| formula | space group | case | method | remark | result |
|---|---|---|---|---|---|
| pyrophanite (manganese metatitanate) | R-3, No. 148 | V_Mn^{0} center | r2SCAN+U | - | net magnetic moment of the vacancy supercell relative to the pristine supercell 3 μ_B |
| caesium hexafluorobismuthate | R-3, No. 148 | - | r2SCAN+rVV10 | - | modulus of elasticity in shear 8 GPa; Young's modulus 21 GPa |
| NdIn3Al8Sb12 | P1 | - | HSEsol | 4f levels left out | theoretical E_g^SOC 1.42 eV |
| CoNiSi4 | P4/mmm | interstitial B | DFT-r2SCAN | - | binding energy for single-B insertion -3.40 eV; volume occupied by a single inserted B atom 7.1 Å3; change in total cell magnetisation on addition of one boron atom 0.59 μ_B |
| anti-ThCr2Si2-type BiLa2O2 | - | - | DFT-r2SCAN | - | modulus of elasticity in shear 31 GPa; Young's modulus 81 GPa |
| Ti15RuS32 | R-3m | - | DFT-HSE06 | - | theoretical energy gap 0.00 eV |
| SnPd2(210) | Pnma, No. 62 | - | DFT-r2SCAN | - | vacuum work function 4.66 eV |
| In4CuAc | Cmcm, No. 63 | H_i center | DFT-r2SCAN | - | binding energy for single-H insertion -0.28 eV; volume occupied by a single inserted H atom 4.4 Å3; change in total cell magnetisation on addition of one hydrogen atom 0.00 μ_B |
| In2AsP | P-4m2 | (112) surface | DFT-r2SCAN | - | adsorption energy of the undissociated H2 molecule with the r²SCAN meta-GGA -0.05 eV |
| Pd4Te | Fdd2, No. 43 | - | RPBE | +3.56 eV on another face | E_ads of OOH (RPBE) 4.24 eV |
| Mg3SeS2 | Cmc21 | gap: HSE06, wavelength: 589, thickness: 500 | r2SCAN with independent particles and HSE06's gap, at 589 nm | - | real part of the refractive index at 589 nm (provided the direct gap exceeds the photon energy) 2.07; double refraction at 589 nm (if that is longer than the direct-gap wavelength) 0.021 |
| Pt2Ni12Si7 | P-6, No. 174 | V_Pt^{0} center, Pt-rich | DFT-r2SCAN | - | E_form 0.74 eV |
| inverse spinel dizinc stannate | Imma, No. 74 | - | HSE06 (on a learned potential's structures, which DFT didn't relax again where its forces were small, with any size correction from that potential's own relaxations, and in HSE06's lattice) | - | HSE06 diffusion barrier for interstitial hydrogen along the most favourable path 0.209 eV |
| SrCuScS3 | Cmcm | - | a fit to the RPA's screening (on r2SCAN's bands) | - | screening parameter μ 1.31 Å⁻¹ |
| NbGe | Pnma | - | DFT-r2SCAN | - | net magnetic moment μ 0.00 Bohr magnetons per atom |
| Sn6Fe6Lu | P6/mmm, No. 191 | - | DFT-r2SCAN | - | atomic volume 17.3 Å^3/atom |